Crystal	System	Method	Remark	Result
non-crystalline MgSiO3	reaction Si-O + H2O → Si-OH + H-O of one molecule with one Si-O bond, at one 1.61 Å bond picked as typical, with the attacked Si bonded to 4 O, and the leaving O to 1 Si and 3 Mg at angles of 82°, 99° and 113° to the bond	transition-state theory on r²SCAN+rVV10	not checked against measurements; a learned potential made the glass; other bonds change too; includes the molecule's move from another atom, where it may react more easily; the attacked bond doesn't fully break; no tunnelling or back reaction	log₁₀(k0/s⁻¹) at 25 °C, with the zero-point term absorbed into the prefactor k0 14.2; log₁₀(k0/s⁻¹) at 400 °C, with the zero-point term absorbed into the prefactor k0 13.6; log₁₀(k0/s⁻¹) at 900 °C, with the zero-point term absorbed into the prefactor k0 13.4
amorphous SiO2 with one OH group to six Si (modelled as Si36O75H6)	reaction Si-O + HF → Si-F + H-O of one molecule with one Si-O bond, at one 1.61 Å bond picked for a low transition state, with the attacked Si bonded to 4 O, and the leaving O to 2 Si at an angle of 130° to the bond	transition-state theory on r²SCAN+rVV10	not checked against measurements; the glass is a bond-switching model; the attacked bond doesn't fully break; no tunnelling or back reaction	log₁₀(k0/s⁻¹) at 900 °C, with the zero-point term absorbed into the prefactor k0 12.1
non-crystalline ZrSiO4	reaction Si-O + H2O → Si-OH + H-O of one molecule with one Si-O bond, at one 1.67 Å bond picked as typical, with the attacked Si bonded to 4 O, and the leaving O to 1 Si and 2 Zr at angles of 126° and 129° to the bond	transition-state theory on r²SCAN+rVV10	not checked against measurements; a learned potential made the glass; other bonds change too; includes the molecule's move from another atom, where it may react more easily; the attacked bond doesn't fully break; no tunnelling or back reaction	log₁₀(k0/s⁻¹) at 25 °C, with the zero-point term absorbed into the prefactor k0 15.2; log₁₀(k0/s⁻¹) at 400 °C, with the zero-point term absorbed into the prefactor k0 14.2; log₁₀(k0/s⁻¹) at 900 °C, with the zero-point term absorbed into the prefactor k0 14.0
amorphous GeO2	reaction Ge-O + HF → Ge-F + H-O of one molecule with one Ge-O bond, at one 1.77 Å bond picked for a low product, with the attacked Ge bonded to 4 O, and the leaving O to 2 Ge at an angle of 114° to the bond	transition-state theory on r²SCAN+rVV10	not checked against measurements; a learned potential made the glass; no tunnelling or back reaction	log₁₀(k0/s⁻¹) at 25 °C, with the zero-point term absorbed into the prefactor k0 13.6; common logarithm of the rate constant in s⁻¹ at T = 400 °C, given a molecule neighboring the bond 9.8; log₁₀ k_eff (effective rate per bond in s⁻¹, equilibrium with 1 bar gas, 400 °C) 5.1; log₁₀(k0/s⁻¹) at 400 °C, with the zero-point term absorbed into the prefactor k0 13.4; common logarithm of the rate constant in s⁻¹ at T = 900 °C, given a molecule neighboring the bond 11.3; log₁₀ k_eff (effective rate per bond in s⁻¹, equilibrium with 1 bar gas, 900 °C) 5.3
hydrogenated amorphous SiCN with 21 atomic percent hydrogen (simulated as Si46N32C26H28)	reaction Si-H + NH3 → Si-NH2 + H2 of one molecule with one Si-H bond, at one 1.49 Å bond picked for a low transition state, with the attacked Si bonded to 1 H and 3 C, and the leaving H to 1 Si	transition-state theory on r²SCAN+rVV10	not checked against measurements; the glass is a bond-switching model; other bonds change too; the highest of 2 saddles; no tunnelling or back reaction	log₁₀(k0/s⁻¹) at 25 °C, with the zero-point term absorbed into the prefactor k0 11.4; log₁₀(k0/s⁻¹) at 400 °C, with the zero-point term absorbed into the prefactor k0 11.1; log₁₀(k0/s⁻¹) at 900 °C, with the zero-point term absorbed into the prefactor k0 10.9
porous organosilicate glass (SiCOH) with a CH3:Si ratio of 2:3 (Si27C18O45H54 model)	reaction Si-O + H2 → Si-H + H-O of one molecule with one Si-O bond, at one 1.64 Å bond picked for a low transition state and for a low product, with the attacked Si bonded to 3 O and 1 C, and the leaving O to 2 Si at an angle of 128° to the bond	transition-state theory on r²SCAN+rVV10	not checked against measurements; the glass is a bond-switching model; no tunnelling or back reaction	log₁₀(k0/s⁻¹) at 25 °C, with the zero-point term absorbed into the prefactor k0 12.0; common logarithm of the rate constant in s⁻¹ at T = 400 °C, given a molecule neighboring the bond -6.4; log₁₀ k_eff (effective rate per bond in s⁻¹, equilibrium with 1 bar gas, 400 °C) -12.4; log₁₀(k0/s⁻¹) at 400 °C, with the zero-point term absorbed into the prefactor k0 11.8; common logarithm of the rate constant in s⁻¹ at T = 900 °C, given a molecule neighboring the bond 1.2; log₁₀ k_eff (effective rate per bond in s⁻¹, equilibrium with 1 bar gas, 900 °C) -4.3
organosilicate glass (SiCOH) with one methyl group to each Si (modelled as Si22C22O33H66)	reaction Si-CH3 + NH3 → Si-NH2 + CH4 of one molecule with one Si-CH3 bond, at one 1.84 Å bond picked for a low transition state, with the attacked Si bonded to 3 O and 1 C, and the leaving C to 3 H and 1 Si at angles of 111°, 111° and 112° to the bond	transition-state theory on r²SCAN+rVV10	not checked against measurements; the glass is a bond-switching model; no tunnelling or back reaction	log₁₀(k0/s⁻¹) at 25 °C, with the zero-point term absorbed into the prefactor k0 13.9; common logarithm of the rate constant in s⁻¹ at T = 400 °C, given a molecule neighboring the bond -2.2; log₁₀ k_eff (effective rate per bond in s⁻¹, equilibrium with 1 bar gas, 400 °C) -6.7; log₁₀(k0/s⁻¹) at 400 °C, with the zero-point term absorbed into the prefactor k0 12.7; common logarithm of the rate constant in s⁻¹ at T = 900 °C, given a molecule neighboring the bond 3.8; log₁₀ k_eff (effective rate per bond in s⁻¹, equilibrium with 1 bar gas, 900 °C) -1.2
amorphous Si44N62H26 (a model of SiN:H at 20 at.% H concentration)	reaction Si-H + HF → Si-F + H2 of one molecule with one Si-H bond, at one 1.49 Å bond picked for a low product, with the attacked Si bonded to 1 H and 3 N, and the leaving H to 1 Si	transition-state theory on r²SCAN+rVV10	not checked against measurements; the glass is a bond-switching model; no tunnelling or back reaction	log₁₀(k0/s⁻¹) at 900 °C, with the zero-point term absorbed into the prefactor k0 13.7
organosilicate glass (SiCOH) with one methyl group to three Si (modelled as Si30C10O55H30)	reaction Si-CH3 + NH3 → Si-NH2 + CH4 of one molecule with one Si-CH3 bond, at one 1.83 Å bond picked as typical, with the attacked Si bonded to 3 O and 1 C, and the leaving C to 3 H and 1 Si at angles of 109°, 111° and 112° to the bond	transition-state theory on r²SCAN+rVV10	not checked against measurements; the glass is a bond-switching model; no tunnelling or back reaction	log₁₀(k0/s⁻¹) at 25 °C, with the zero-point term absorbed into the prefactor k0 13.0; common logarithm of the rate constant in s⁻¹ at T = 400 °C, given a molecule neighboring the bond -7.5; log₁₀ k_eff (effective rate per bond in s⁻¹, equilibrium with 1 bar gas, 400 °C) -10.7; log₁₀(k0/s⁻¹) at 400 °C, with the zero-point term absorbed into the prefactor k0 11.8; common logarithm of the rate constant in s⁻¹ at T = 900 °C, given a molecule neighboring the bond 0.3; log₁₀ k_eff (effective rate per bond in s⁻¹, equilibrium with 1 bar gas, 900 °C) -3.6
B- and P-doped silica glass with B:P:Si = 3:2:14 (simulated as Si28B6P4O75)	reaction Si-O + HF → Si-F + H-O of one molecule with one Si-O bond, at one 1.62 Å bond picked as typical, with the attacked Si bonded to 4 O, and the leaving O to 2 Si at an angle of 143° to the bond	transition-state theory on r²SCAN+rVV10	not checked against measurements; the glass is a bond-switching model; the highest of 2 saddles; no tunnelling or back reaction	log₁₀(k0/s⁻¹) at 25 °C, with the zero-point term absorbed into the prefactor k0 13.0; common logarithm of the rate constant in s⁻¹ at T = 400 °C, given a molecule neighboring the bond 3.0; log₁₀ k_eff (effective rate per bond in s⁻¹, equilibrium with 1 bar gas, 400 °C) -1.9; log₁₀(k0/s⁻¹) at 400 °C, with the zero-point term absorbed into the prefactor k0 12.4; common logarithm of the rate constant in s⁻¹ at T = 900 °C, given a molecule neighboring the bond 6.8; log₁₀ k_eff (effective rate per bond in s⁻¹, equilibrium with 1 bar gas, 900 °C) 1.2
hydrogenated amorphous silicon carbide (SiC:H) with 42% H (modelled as Si40C44H60)	reaction Si-CH3 + HCl → Si-Cl + CH4 of one molecule with one Si-CH3 bond, at one 1.89 Å bond picked as typical, with the attacked Si bonded to 4 C, and the leaving C to 3 H and 1 Si at angles of 111°, 111° and 112° to the bond	transition-state theory on r²SCAN+rVV10	not checked against measurements; the glass is a bond-switching model; no tunnelling or back reaction	log₁₀(k0/s⁻¹) at 25 °C, with the zero-point term absorbed into the prefactor k0 13.1; common logarithm of the rate constant in s⁻¹ at T = 400 °C, given a molecule neighboring the bond 7.4; log₁₀ k_eff (effective rate per bond in s⁻¹, equilibrium with 1 bar gas, 400 °C) -5.8; log₁₀(k0/s⁻¹) at 400 °C, with the zero-point term absorbed into the prefactor k0 12.8; common logarithm of the rate constant in s⁻¹ at T = 900 °C, given a molecule neighboring the bond 9.6; log₁₀ k_eff (effective rate per bond in s⁻¹, equilibrium with 1 bar gas, 900 °C) -1.0
hydrogenated amorphous SiCN with 39 atomic percent hydrogen (simulated as Si36N22C28H54)	reaction Si-H + H2O → Si-OH + H2 of one molecule with one Si-H bond, at one 1.5 Å bond picked for a low transition state, with the attacked Si bonded to 1 H, 1 N and 2 C, and the leaving H to 1 Si	transition-state theory on r²SCAN+rVV10	not checked against measurements; the glass is a bond-switching model; no tunnelling or back reaction	log₁₀(k0/s⁻¹) at 25 °C, with the zero-point term absorbed into the prefactor k0 13.4; common logarithm of the rate constant in s⁻¹ at T = 400 °C, given a molecule neighboring the bond -0.3; log₁₀ k_eff (effective rate per bond in s⁻¹, equilibrium with 1 bar gas, 400 °C) -3.2; log₁₀(k0/s⁻¹) at 400 °C, with the zero-point term absorbed into the prefactor k0 12.1; common logarithm of the rate constant in s⁻¹ at T = 900 °C, given a molecule neighboring the bond 4.5; log₁₀ k_eff (effective rate per bond in s⁻¹, equilibrium with 1 bar gas, 900 °C) 0.5